Calculations on substitutional Nb on the Sn site (NbSn) in chalcopyrite Sb₂SnZn (in the growth that favours it most) with r²SCAN+rVV10 with HSE06 band edges yield a midgap formation energy of 2.30 eV.
With r²SCAN with HSE06 band edges, we obtain for a vacancy on the Sc sublattice (VSc) in CaO₆Sc₂Ti (space group No. 146) (site 3a at 0 0 0.72, in the growth that favours it most) (remark: further charges may be stable) a midgap formation energy of 1.27 eV.
With r²SCAN+rVV10 with HSE06 band edges, we obtain for substitutional Al on the Zn site (AlZn) in AgCuSnTe₄Zn (space group No. 82) (in the growth that favours it most) a midgap formation energy of 0.41 eV.
Calculations on Zr on Lu's site in Lu2Ge2O7 (space group P-1) (site 2i at 0.24 0.84 0.84, in the growth that favours it most) with r²SCAN with HSE06 band edges (remark: further charges may be stable) yield a midgap formation energy of -0.06 eV.